ordered Hf0.75Zr0.25O2 in I-42m, (001) biaxial strain, ε = -2% by PBEsol (remark: without LO-TO splitting) -> highest phonon wavenumber at q = 0 (without LO–TO splitting) 734 cm-1
AgHg2GaTe4 in I-42m, -2.25% (001) biaxial strain, out-of-plane dimension fixed by r²SCAN -> mean nearest-neighbour distance 2.677 Å, shortest center-to-vertex distance in the Ag coordination polyhedron 2.744 Å, maximum distance from Ag to its first-shell neighbors 2.744 Å
NaScW2O8 in P-3m1, constrained to the NaAlW2O8 lattice by r2SCAN+rVV10 -> calculated lowest direct bandgap 4.635 eV
ZrSSe in R3m by rev-vdW-DF2 -> density 4.710 g/cm3, mean nearest-neighbour distance 2.627 Å, unit-cell parameter a 3.617 Å, cell length c 18.88 Å, Zr-site bond length averaged over the 6 nearest neighbours 2.652 Å
Nb6MnMg in Pm-3, -1.6% uniaxial strain along [111] by OFR2 (remark: doubtful: the average over energy may be far from the value at the Fermi level itself, and can even change the other way) -> N(E) within ~0.2 eV of E_F 0.739 states/eV per atom
C5H6N2S5 in P-1 by rVV10 -> formation energy from the elements -0.05 eV/atom
Tl2ZnF4 in I4/mmm by HSE06 -> formation energy from the elements -2.10 eV/atom
TiMoNiGa5 in Pmm2 by SevenNet-l3i5 (machine-learned potential) -> V/N 14.9 Å³ per atom
Ta2Se5 in Pmmn, (001) biaxial strain, ε = -1% by PET-MAD-S 1.6+D3(BJ) (machine-learned potential) -> elastic strain energy 1.534 meV per atom, average in-plane normal stress (+ tensile, − compressive) -0.748 GPa
SnHg4SeTe4 in Imm2 by optB88-vdW -> calculated band-gap energy 0.51 eV
WRh2 in I4/mmm by r²SCAN -> B_0 281 GPa
Na2ZnBr4 in Cmmm, +2% (001) biaxial strain, out-of-plane dimension fixed by MGGAC -> m_e* 0.50 m_0